Computed values

KAsOF4 in P21/c, monoclinic by r2SCAN => √⟨u_a²⟩ of O at 298 K 0.143 Å, O rms displacement from equilibrium along b, ⟨u_b²⟩^(1/2), at 298 K 0.144 Å, u_rms,∥c(O, 298 K) 0.130 Å, √⟨u_a²⟩ of F at 298 K 0.191 Å, F rms displacement from equilibrium along b, ⟨u_b²⟩^(1/2), at 298 K 0.169 Å, u_rms,∥c(F, 298 K) 0.150 Å